DFT-r2SCAN predicts that NbReS₂Se₂ in P3m1, No. 156 has a density of states within about 0.2 eV of the Fermi level of 0.709 states/eV per atom.
DFT-r2SCAN gives the lanthanum scandium titanium oxide La₂ScTiO₆ in P4/mmm, No. 123 (at 6 GPa) a calculated band gap of 0.0 eV.
rVV10 gives WMoSe2Te2 in P3m1 a lattice constant a of 3.475 Å, a lattice constant c of 13.72 Å, a density of 8.023 g/cm³ and a mean distance to the nearest neighbour of 2.644 Å.
vdW-DF-cx gives SnO₂ (tin dioxide) in I4/m, No. 87 (-0.8% uniaxial strain along [001]) (remark: doubtful) a hole mass (harmonic mean over directions) of 7.672 m_e.
r2SCAN+SOC gives the lead zinc sulfide Pb₃ZnS₄ in R3̄m, No. 166 (at 6 GPa) a volume of 22 Å³ per atom.
DFT-PBEsol predicts that Ni3Cu3Sn2 in Amm2 has a longest distance from Cu to its first shell of neighbours of 2.882 Å.
PET-OMat-S (machine-learned potential) gives the Cr-Fe-Co-Zn compound CrFeCoZn in F4̄3m, No. 216 a formation energy of 0.2 eV per atom.
SevenNet-l3i5 (machine-learned potential) predicts that AgCrTe2 in R3m (+1% biaxial strain in the (0001) plane) has a lowest optical phonon at the zone centre (negative if imaginary) of 55.65 cm⁻¹.